* CuCoRhF$_{6}$ (P312, No. 149), all spins aligned parallel: r2SCAN average volume per atom 12.0 Å³ per atom
* Ba$_{4}$PtAu (C2/m, No. 12): BEEF-vdW average volume per atom 49.3 Å³ per atom